Calculated properties

According to optB88-vdW//r2SCAN+rVV10, the reaction O-H* + Hf(OiPr)4 → O-Hf(OiPr)3* + iPrOH (Hf(OiPr)4 = tetraisopropoxohafnium) on amorphous MoO3 with 4.1 OH per nm² (a model of molybdenum's native oxide) (1.46 nm² cell) (remark: not checked against measurements; one patch of a glass that a learned potential made) has a reaction energy to the adsorbed products, relative to the separated reactants of -2.09 eV, an energy of the separated products relative to the separated reactants of -1.23 eV and a by-product desorption energy of 0.86 eV.